Computed values

Task: estimate the r2SCAN result for the (110) surface of Ta4Rh (I4/m) (5.0 Å film).
Answer: surface energy 3.5 J/m²

Q: What does HSE06 give for monoclinic BiAlTe$_{3}$ (010) (P2$_{1}$/m) (12.4 Å film)?
A: The mean distance to the nearest neighbour is 2.727 Å, the distance between the film's outermost nuclei is 11.66 Å and the shortest distance between two atoms is 2.568 Å.

Task: estimate the PBEsol result for a Pb dopant on a Ge site (Pb$_{Ge}$) in trigonal Sc$_{3}$NiGa$_{3}$Ge$_{2}$ (P31m) (1 in 6).
Answer: density of states within about 0.4 eV of the Fermi level 0.490 states/eV per atom

Q: What does HSE06 give for a Ni dopant on a Rh site (Ni$_{Rh}$) in cubic RhPtGe (F-43m) (1 in 8)?
A: The density of states within about 0.4 eV of the Fermi level is 0.260 states/eV per atom.